Calculated properties

Compound, Symmetry, Theory, Absorption of a small sphere in water (400 to 700 nm) [μm²/μm³], Absorption of a small sphere in water (700 to 1350 nm) [μm²/μm³]
Ag3Pt, C2/m, r2SCAN, 22, 5.5